DFT results

HSE06-D3(BJ)//r²SCAN+rVV10 gives the reaction O-H* + O-Zr(C5H5)(NMe2)2* → (O)2Zr(C5H5)(NMe2)* + HNMe2 (later ligand exchange; following O-H* + ZrCp(NMe2)3 → O-Zr(C5H5)(NMe2)2* + HNMe2; the grafted Zr is bonded to two O and one OH of the surface) on hydroxylated m-HfO2(001) with 7.6 bridging OH per nm² (1.06 nm² cell) (remark: not checked against measurements) a ΔE_rxn (to separated products) of 0.18 eV, a reaction energy to the infinitely separated products, at the most favorable site found of 0.06 eV, a reaction energy to the bound products, pre-desorption of -1.19 eV and a desorption energy of the gas-phase product of 1.37 eV.
r²SCAN+rVV10//rev-vdW-DF2 gives cleavage of the ring–SiI3 bond in cyclo[C(CH3)(SiI3)CHCHCHCH]*, giving (MeCp)* and SiI3*, on the (021) face of ZrSi2 terminated by Si (axes c < a < b) (remark: not checked against measurements) a ΔrE for separately adsorbed species of -1.27 eV.
RPBE//rev-vdW-DF2 gives the reaction CH2OH* → CH2* + OH* on Al/Cu-terminated θ-CuAl2(101) (remark: not checked against measurements) a ΔrE for separately adsorbed species of -1.12 eV.
r²SCAN+rVV10//rev-vdW-DF2 gives scission of surface-bound CH2C into surface-bound CH2 and a carbon adatom on the Co/Si termination of CoSi2(110) (remark: not checked against measurements) a ΔrE for separately adsorbed species of -0.13 eV.
r²SCAN+rVV10//rev-vdW-DF2 gives the reaction AlCpCl* → AlCl* + (Cp)* on Al/Cu-terminated η2-CuAl(001) (axes b < c < a) (remark: this method puts whole depositions too far uphill) a ΔrE for separately adsorbed species of -0.08 eV.
optB88-vdW//rev-vdW-DF2 predicts that scission of a ring bond in cyclo[C(CH)CCCCH(O)]*, yielding CHC(C)CH(O)CC*, on Ir(100) (remark: not checked against measurements) has a ΔrE for separately adsorbed species of -0.20 eV.
RPBE//rev-vdW-DF2 predicts that the reaction Ru(C2H5)Cp(CO)2* → Ru(C2H5)(CO)2* + (Cp)* on Ru(10-11) (remark: this method puts whole depositions too far uphill) has a ΔrE for separately adsorbed species of -1.45 eV.
optB88-vdW//rev-vdW-DF2 gives the reaction SiFI2* → SiI2* + F* on Si/Ti-terminated Ti5Si3(0001) (remark: not checked against measurements; the program warned about an electronic state) a ΔrE for separately adsorbed species of -1.24 eV.
PBE0-D3(BJ) on r²SCAN+rVV10 geometries gives the reaction Si-O + H2S → Si-SH + H-O of one molecule with one Si-O bond in organosilicate glass (SiCOH) with one methyl group to three Si (modelled as Si30C10O55H30) (at one 1.62 Å bond picked as typical, with the attacked Si bonded to 4 O, and the leaving O to 2 Si at an angle of 136° to the bond) (remark: the same calculation in r2SCAN+rVV10 missed its lab check on reaction energies; the glass is a bond-switching model) an energy of the product minus that of the free molecule plus the empty glass of 1.21 eV.
HSE06-D3(BJ)//r²SCAN+rVV10 gives the ligand transfer F* + SiCl4 → Cl* + SiFCl3, which hands Cl to a top Ga atom (originally bonded to 5 F; already with 2 Cl in place of as many F) on fivefold-coordinated site on GaF3(01-12) (2.01 nm² cell) (remark: not checked against measurements; other bonds change too) a reaction energy with products still adsorbed, relative to the separated reactants of -0.90 eV.
rev-vdW-DF2//r²SCAN+rVV10 predicts that the reaction O-Zr(NMe2)3* → O-ZrH(NMe2)2* + MeN=CH2 (β-hydride elimination; following O-H* + Zr(NMe2)4 → O-Zr(NMe2)3* + HNMe2; the grafted Zr is bonded to two O of the surface) on hydroxylated m-ZrO2(-111) with 4.5 bridging OH per nm² (1.33 nm² cell) (remark: not checked against measurements) has a ΔE_rxn (to separated products) of 2.41 eV, a reaction energy to the infinitely separated products, at the most favorable site found of 2.08 eV, a reaction energy to the bound products, pre-desorption of 1.66 eV and a desorption energy of the gas-phase product of 0.75 eV.
rev-vdW-DF2 predicts that the reaction SiClF2* → SiF2* + Cl* on Mo/Si-terminated tetragonal MoSi2(110) (remark: not checked against measurements) has a ΔrE for separately adsorbed species of 0.03 eV.
rev-vdW-DF2 gives splitting of CHCN* into CH* + CN* on the mixed aluminum/ruthenium-terminated RuAl(110) surface (remark: not checked against measurements) a ΔrE for separately adsorbed species of -0.84 eV.
optB88-vdW//rev-vdW-DF2 gives Ta(CH3)2Cl* + NH* formation from Ta(CH3)2(NH)Cl* on the (10-11) plane of ε-TaN with a terminating N layer (remark: this method puts whole depositions too far uphill) a ΔrE for separately adsorbed species of 0.27 eV.
RPBE//rev-vdW-DF2 predicts that Si2H6* dissociation to 2 SiH3* on Mo3Si(110) (Si-terminated) with a preadsorbed PF3 coverage of 3.7 nm⁻² (1.35 nm² cell) (remark: not checked against measurements; the layer rearranges into a higher form than its reference, and a lower one may exist) has a ΔrE for separately adsorbed species of -0.46 eV.
rev-vdW-DF2 predicts that the reaction RhCp(CO)2* → Rh(cyclo[CCHCHCHCH])(CO)2* + H* on Rh(100) (remark: this method puts whole depositions too far uphill; an adsorbate's ring lies on the surface, and has nearly left its metal) has a ΔrE for separately adsorbed species of -0.58 eV.
RPBE//r²SCAN+rVV10 gives the etch step (*O)3Si(OH) + HF(g) + NH3(g) → (*O)3SiF + H2O(g) + NH3(g) (HF replacing OH, with NH3 as the proton's relay) on trimethylsilylated amorphous SiO2 (2.1 OSi(CH3)3 nm⁻², 2.1 OH nm⁻²) (at the Si that starts bonded to O at 1.60, O at 1.61, O at 1.62 and O at 1.65 Å, whose 1.62 Å bond breaks, 1.45 nm² cell) (remark: not checked against measurements; one patch of a glass that a learned potential made; one site of one small amorphous model) a ΔE (separated reactants → separated products) of -0.23 eV, a relative energy of the adsorbed product state (separated reactants = 0) of -0.63 eV and a ΔE_des for removal of both gas-phase products of 0.40 eV.
RPBE//rev-vdW-DF2 predicts that the surface reaction SiH3CH3(a) → SiH2CH3(a) + H(a) on the Si termination of TaSi2(10-12) in the presence of 11.8 preadsorbed Si atoms per nm² (1.53 nm² cell) (remark: not checked against measurements) has a ΔrE for separately adsorbed species of -1.24 eV.
rev-vdW-DF2 on r²SCAN+rVV10 geometries gives the reaction Sr-O + NH3 → Sr-NH2 + H-O of one molecule with one Sr-O bond in SrTiO3 (amorphous) (lowest found in a search over such bonds) (remark: the same calculation in r2SCAN+rVV10 missed its lab check on reaction energies; a learned potential made the glass; the search is unsure in glasses with a metal; the attacked bond doesn't fully break) an energy of the product minus that of the free molecule plus the empty glass of 0.29 eV.
optB88-vdW//rev-vdW-DF2 gives the reaction Al(dmap)(CH3)2* → Al(CH3)2* + dmap* on Ni(111) (dmap: 1-dimethylamino-2-propoxide) (remark: this method puts whole depositions too far uphill; a pose with a barely broken bond is lower) a ΔrE for separately adsorbed species of 0.05 eV.
rev-vdW-DF2 gives the reaction of adsorbed Zn(C2H5)2 with adsorbed WOF4 to form adsorbed Zn(C2H5)2F and WOF3 on W(110) (remark: this method puts whole depositions too far uphill; an adsorbate has partly split) a ΔrE for separately adsorbed species of -0.56 eV.
rev-vdW-DF2 gives the reaction AlH(dmap)* → AlH* + dmap* on Al-terminated Ni2Al3(10-11) (dmap: 1-dimethylamino-2-propoxide) (remark: this method puts whole depositions too far uphill) a ΔrE for separately adsorbed species of -0.15 eV.
RPBE//r²SCAN+rVV10 predicts that the etch step *PtF5 + *F → PtF6(g) (the Pt is an adatom, and takes F from the terrace) on Pt(111) bearing 3.7 terrace F per nm² (1.07 nm² cell) (remark: not checked against measurements; its electronic state is in doubt; the open-shell product is less sure) has an E_rxn to the isolated products of 0.92 eV and an E_des of the product from its lowest-energy adsorbed state found of 1.40 eV.
r²SCAN+rVV10 predicts that the reaction Si-F + H2S → Si-SH + HF of one molecule with one Si-F bond in fluorosilicate glass (SiOF) with 7% F (modelled as Si36F8O68) (at one 1.58 Å bond picked as typical, with the attacked Si bonded to F at 1.58, O at 1.60, O at 1.62 and O at 1.62 Å, and the leaving F to 1 Si) (remark: this method missed its lab check on reaction energies; the glass is a bond-switching model) has an E_products − E_reactants (free molecule and empty glass as reactants, byproduct removed to the gas phase) of 1.07 eV.
optB88-vdW//rev-vdW-DF2 gives the reaction HCN* → CN* + H* on Ni/Si-terminated NiSi(111) (remark: not checked against measurements) a ΔrE for separately adsorbed species of 0.37 eV.
r²SCAN+rVV10 predicts that the reaction Si-O + HCl → Si-Cl + H-O of one molecule with one Si-O bond in HfSiO4 (amorphous) (at one 1.65 Å bond picked as typical, with the attacked Si bonded to 4 O, and the leaving O to 1 Si and 2 Hf at angles of 125° and 137° to the bond) (remark: this method missed its lab check on reaction energies; a learned potential made the glass; other bonds change too; the search is unsure in glasses with a metal) has an energy of the product minus that of the free molecule plus the empty glass of 0.91 eV.
RPBE//rev-vdW-DF2 predicts that the reaction SiFN(CH3)2* → N(CH3)2* + SiF* on Si-terminated HfSi(210) (axes b < c < a) (remark: not checked against measurements) has a ΔrE for separately adsorbed species of 0.73 eV.
HSE06-D3(BJ)//r²SCAN+rVV10 gives the etch step (*N)SiF3 + ClF3(g) → *N(ClF2) + SiF4(g) (ClF3 breaking the last Si-N back bond; once the site has reacted with 2 HF) on amorphous Si3N4 terminated with 4.3 F atoms and 4.3 NH groups per nm² (at the Si that starts bonded to F at 1.57, F at 1.58, F at 1.58 and N at 1.67 Å, whose 1.67 Å bond breaks, 1.16 nm² cell) (remark: not checked against measurements; its edge-sharing tetrahedra may be unusually reactive; one patch of a glass that a learned potential made; one site of one small amorphous model; the surface is metastable, as it has a lower form) a ΔE (separated reactants → separated products) of -1.91 eV.
rev-vdW-DF2 on r²SCAN+rVV10 geometries gives the reaction Ti-O + CH3OH → Ti-OCH3 + H-O of one molecule with one Ti-O bond in TiO2 (amorphous) (lowest found in a search over such bonds) (remark: the same calculation in r2SCAN+rVV10 missed its lab check on reaction energies; a learned potential made the glass; the search is unsure in glasses with a metal; the attacked bond doesn't fully break; includes a lasting rearrangement of the glass) an energy of the product minus that of the free molecule plus the empty glass of 0.04 eV.
rev-vdW-DF2 gives the reaction TiCpCl3* → TiCpCl2* + Cl* on Si/Ti-terminated C54-TiSi2(131) (axes a < b < c) (remark: this method puts whole depositions too far uphill) a ΔrE for separately adsorbed species of -1.48 eV.
rev-vdW-DF2 on r²SCAN+rVV10 geometries gives the reaction Nb-O + H2S → Nb-SH + H-O of one molecule with one Nb-O bond in Nb2O5 (amorphous) (at one 1.86 Å bond picked as typical, with the attacked Nb bonded to 6 O, and the leaving O to 2 Nb at an angle of 145° to the bond) (remark: the same calculation in r2SCAN+rVV10 missed its lab check on reaction energies; a learned potential made the glass; other bonds change too; the search is unsure in glasses with a metal; the molecule splits at another bond first) an energy of the product minus that of the free molecule plus the empty glass of 0.45 eV.
rev-vdW-DF2//r²SCAN+rVV10 predicts that the etch step (*Ge)(*GeH)GeF2 → the surface without it + GeF2(g) (GeF2 leaving; once the site has reacted with 1 HF) on slab of Ge(110) whose top-layer atoms are each capped with one H (1.36 nm² cell) (remark: r2SCAN+rVV10 missed its lab check on desorption) has a reaction energy for infinitely separated products of 0.74 eV and a desorption energy of the gas-phase product of 0.31 eV.